formula & space group & functional & bulk modulus K [GPa] \\
\hline
Ga7P2As3Sb2 & R3m & PET-MAD-S 1.6 (machine-learned potential) & 62 \\
Ti4Ru & I4/m & DFT-PBEsol & 146 \\
Sr2H2O2ClBr & P3m1 & SevenNet-0 (machine-learned potential) & 32 \\
Ag2CdI4 & P-42m & PET-MAD-S 1.6 (machine-learned potential) & 16 \\
MgHg2ZnTe4 & Pmm2 & HSE12 & 42 \\
Cd2GeS4 & I-4 & DFT-PBEsol & 35 \\
Nb3Mo3Al2 & Pmm2 & MACE-MPA-0 (machine-learned potential) & 176 \\
PdNi2Ga & P4/mmm & DFT-PBEsol & 198 \\
TiNbGaAl & Pmmm & PET-OMat-S (machine-learned potential) & 132 \\
Ba2SeH2 & P-3m1 & DFT-HSE06 & 32 \\
LiScPtSn & F-43m & MACE-MPA-0 (machine-learned potential) & 112 \\
WRh6Sn & P4/mmm & PET-OMat-S (machine-learned potential) & 220 \\
Hg2SnGeAs4 & I-42m & PET-MAD-S 1.6 (machine-learned potential) & 60 \\
La6P4TeSe & C2/m & PET-OMat-S (machine-learned potential) & 67 \\
Ta2V3Fe & R-3m & PET-OMat-S (machine-learned potential) & 203 \\
Fe5Al2 & R-3m & DFT-PBEsol & 180 \\